PBEsol gives the (001) surface of Zr4NbC4 (I4/m) a WF of 3.66 eV. r2SCAN predicts that a (11-20) slab of Co4FeTh (P-6m2) has a WF of 3.92 eV. r2SCAN predicts that the (010) surface of Ba4Cu (Cmce) has a WF of 2.32 eV. RPBE predicts that the (10-1) surface of In5Sn6 (C2/m) has a WF of 3.85 eV. r2SCAN predicts that the (211) surface of Ir3Ge4 (Pnma) has a WF of 4.75 eV. r²SCAN+rVV10 gives a (110) slab of HgY (Pm-3m) a WF of 3.70 eV. r2SCAN predicts that a (001) slab of MoSi2-type PdZr2 (I4/mmm) has a WF of 4.27 eV. r2SCAN gives a (001) slab of NiCoSi (Pnma) a WF of 4.60 eV. r2SCAN gives the (60-1) surface of Fe8Ni (C2/m) a WF of 4.90 eV. r2SCAN gives a (12-1) slab of WHf7Sr8N16 (C2/m) a WF of 1.55 eV. r2SCAN predicts that the (001) surface of Mn2As (P4/nmm) has a WF of 3.63 eV. r2SCAN gives a (20-21) slab of RuHfP (P-62m) a WF of 4.01 eV. r2SCAN gives a (01-12) slab of In2AgLi2 (R-3m) a WF of 3.51 eV. r2SCAN gives a (113) slab of Al2Zr9Sc (P4/mmm) a WF of 4.14 eV. r2SCAN gives a (221) slab of AlNiTa4 (P4/mcc) (no spin) a WF of 4.24 eV. r2SCAN gives a (103) slab of ThCr2Si2-type Pd2SrSb2 a WF of 3.88 eV. r2SCAN gives a (103) slab of WYN2 (Pnma) a WF of 3.78 eV. r2SCAN predicts that the (100) surface of NbPt (Pmma) has a WF of 4.68 eV. r²SCAN+rVV10 predicts that a (031) slab of V3TaC2 (Imma) has a WF of 4.31 eV. r²SCAN+rVV10 predicts that the (112) surface of D022 NbAl3 (I4/mmm) has a WF of 4.36 eV. r²SCAN+rVV10 gives a (11-20) slab of SnAg3Te3 (R-3) a WF of 4.95 eV. r2SCAN gives a (310) slab of Ag4Lu (I4/m) a WF of 3.94 eV. r2SCAN gives a (221) slab of CsCl-type CuSc a WF of 3.27 eV. r2SCAN predicts that a (102) slab of BePt2Ta (P4/mmm) has a WF of 5.06 eV. r2SCAN gives the (103) surface of TmCu2Si2 (I4/mmm) a WF of 4.31 eV. r2SCAN gives a (105) slab of Pt3Ru2 (I4/mmm) a WF of 5.39 eV. r2SCAN gives the (10-17) surface of Hf5Sn2 (R-3m) a WF of 4.09 eV. r²SCAN+rVV10 predicts that the (110) surface of Ti2RuIr (Fm-3m) has a WF of 4.62 eV. r²SCAN+rVV10 gives the (001) surface of Y5AuTe4 (I4/m) a WF of 3.24 eV. r2SCAN predicts that the (101) surface of Co3Al2B2 (Cmmm) has a WF of 4.94 eV. r2SCAN gives a (001) slab of Zr5Te (C2/m) a WF of 3.70 eV. r2SCAN predicts that a (131) slab of C49 zirconium disilicide has a WF of 4.26 eV. In the lab, ZrSi2 (Cmcm) shows a work function of 3.95 eV.